First-principles data

At the MACE-MPA-0 (machine-learned potential) level, Al2CS (R3m) shows a volume of 15.6 Å³/atom.

According to DFT-LDA, an atomically thin sheet of Sb2Te3 (Pnma) (3 layers) has a computed band gap of 0.24 eV. Measurements on bulk Sb2Te3 (R-3m) find a band gap of 0.3 eV (300 K).

According to DFT (PBE), NiLiOS(11-20) surface (P3m1) (6.0 Å film) (remark: doubtful: it includes the strain energy of another functional's geometry) has a surface energy of 0.27 J/m2.

At the HSE06@PBE level, a neutral Te-on-Se antisite (site 1 of 3) in a sheet of InSb3Se3Te3 (20-atom cell) (remark: doubtful) shows an ionization potential of 5.45 eV.